DFT results

With HSE06, we obtain for Y3CrO6 (R-3) a theoretical E_g^dir of 5.04 eV and a theoretical E_gap with SO coupling of 4.86 eV.
Calculations on half-Heusler BiCoZr with HSE06 yield a theoretical E_g^dir of 2.27 eV.
Calculations on NdO6TaTi (Pna2_1, no. 33) with r²SCANh (remark: 4f levels left out) yield a theoretical E_g^dir of 4.47 eV and a theoretical E_gap with SO coupling of 4.45 eV.
With HSE06, we obtain for LaSiTe3 (P2_1/c, no. 14) a theoretical E_g^dir of 2.31 eV.